Calculated properties

Q: What does harmonic transition-state theory on optB88-vdW//rev-vdW-DF2 give for surface decomposition of SiFI3* to SiI3* + F* on the Si termination of Mo3Si(110) (remark: the same calculation in rev-vdW-DF2 missed its lab check on barriers)?
A: The log10(k_f/s⁻¹) at 200 °C is -2.9, the log10(k_f/s⁻¹) at 300 °C is -0.1, the log10(k_f/s⁻¹) at 400 °C is 1.9, the log10 of the site-normalized backward rate constant in s⁻¹ at unit coverages, 300 °C is -0.9 and the log10 of the reactive sticking coefficient at 300 °C is 0.0.

Q: What does rev-vdW-DF2 give for the bond-breaking step that turns adsorbed CH3C(CH)NCHCHN into adsorbed CH3C(C)NCHCHN plus hydrogen adatom on Al/Ni-terminated NiAl(110) (remark: not checked against measurements)?
A: The ΔE_r (each adsorbed species calculated separately) is 0.23 eV.

Q: What does r2SCAN+rVV10 give for the reaction [C2H3O2]* + MoOF4 → F* + [C2H3O2]MoOF3* at a full inhibitor layer of acetic acid (bound by AcOH → C2H3O2* + ½ H2; 5.6 per nm²) on clean (100)-oriented TiN surface (slab cell with a surface area of 1.78 nm²) (remark: not checked against measurements; its electronic state is in doubt; the adsorbed precursor is ionized, so this holds only at about one per cell)?
A: The surface reaction barrier starting from the adsorbed state is 0.63 eV.

Q: What does RPBE//rev-vdW-DF2 give for SiCl3(ads) on Si-terminated TiSi2(111), C54 phase (remark: the same calculation in rev-vdW-DF2 missed its lab check)?
A: The formation energy relative to HCl(g), SiH4(g) and H2(g) is -2.09 eV.

Q: What does r²SCAN give for an O atom (of a hydroxyl; neighbours Ga at 1.85 Å (which has 4 O), Ga at 1.94 Å (5 O); H at 1.008 Å; 1.01 Å from the defect) at interstitial H (charge +1; as a hydroxyl; nearest metals Ga at 2.2 Å, Ga at 2.3 Å, Ga at 2.6 Å, Ga at 2.9 Å and Ga at 2.9 Å) in amorphous-phase Ga2O3 (remark: not checked against measurements; a learned potential made the glass; includes a lasting rearrangement of the glass; without the cell's charged background, about 0.2 eV higher per unit of positive charge; with the core hole its sign may differ)?
A: The O 1s binding energy shift without final-state effects, relative to the O average in the defect-free film is 0.18 eV and the O 1s binding energy shift without final-state effects, relative to the same atom in the absence of the defect is 0.27 eV.

Task: estimate the transition-state theory on optB88-vdW//r2SCAN+rVV10 result for the reaction [C5H7O2]* + Mo(CO)6 → [C5H7O2]Mo(CO)5* + CO at a full inhibitor layer of acetylacetone (enol) (bound by Hacac → C5H7O2* + ½ H2; 3.3 per nm²) on bare Mo(110) surface (A = 1.54 nm², P = 10 Pa) (remark: not checked against measurements; an unconfirmed saddle; with estimated vibrations).
Answer: log10 of the net turnover frequency in s⁻¹ at 150 °C, neglecting competing reactions -21.4, log10 of the net turnover frequency in s⁻¹ at 250 °C, neglecting competing reactions -18.0 and log10 of the net turnover frequency in s⁻¹ at 350 °C, neglecting competing reactions -15.6

Q: What does HSE06 on r2SCAN geometries give for zinc-blende SiC (3C, F-43m) with 3.7% Ga substitution on the Si sublattice (1.8×10²¹ dopants/cm³) (periodic dopants in charge state q = 0, undoped lattice parameters from r2SCAN, w/o SOC) (remark: not checked against measurements)?
A: The distance of E_F below the VB edge (undoped host, equal number of holes, jellium countercharge) is 0.214 eV.

Task: estimate the r2SCAN+rVV10 result for the reaction La(CH3COO)2* + F* → La vacancy + LaF(CH3COO)2(g) at a top La atom (originally bonded to 9 F) on (0001) LaF3 (A = 1.33 nm² per surface cell) (remark: not checked against measurements).
Answer: energy change on desorption of the etch product 6.25 eV

Q: What does ωB97M(2)//PBE0-D3(BJ) give for the gas-phase reaction CHICO → CHI + CO (remark: not checked against measurements; a ground state's spin is unsure)?
A: The ΔH_rxn at 298 K is 279.5 kJ/mol.

Q: What does HSE06 on r2SCAN geometries give for an In atom (neighbours O at 2.04, 2.13, 2.16, 2.26, 2.33 and 2.37 Å; nearest metal Zn at 3.03 Å; 3.87 Å from the defect) at interstitial H (charge 0; as H on metal; nearest metals Zn at 1.7 Å, Zn at 1.8 Å, Zn at 3.0 Å, In at 3.6 Å and In at 3.7 Å) in amorphous 3:1:2 indium-gallium-zinc oxide (remark: a learned potential made the glass; the structure isn't a minimum in HSE06; this form is never the stable one in HSE06)?
A: The site-projected s spin magnetisation (PAW sphere) is -0.002 electrons, the p spin population ρ_p inside the atom's PAW sphere is -0.002 electrons and the d-projected spin population within the atomic PAW sphere is 0.000 electrons.

Task: estimate the transition-state theory on rev-vdW-DF2//r2SCAN+rVV10 result for TiCl4 adsorbed on a full inhibitor layer of bis(dimethylamino)dimethylsilane (bound by SiMe2(NMe2)2 + H* → SiC4H12N* + C2H7N; 2.1 per nm²) on a-SiO2 (4.1 OH/nm²) (A = 1.45 nm², P = 10 Pa) (remark: not checked against measurements; one patch of a glass that a learned potential made; the slab has a lower form; with estimated vibrations).
Answer: log10 of the equilibrium site occupancy (fraction of sites) by the intact molecule at 250 °C, neglecting reactions -9.7

Q: What does B3LYP-D4/C-PCM give for the second transition state in the aqueous cleavage of the Si-O bond of SiH2(OSiH3)-OSiH3 (a cluster model of hydrogen silsesquioxane) by H3PO4 (3 further explicit waters, etchant at 1 mol/L, associative path; at this point: H transfer)?
A: The length of the Si–O bond to the leaving group is 1.919 angstrom and the imaginary-mode frequency ν_i (magnitude) is 511 cm-1.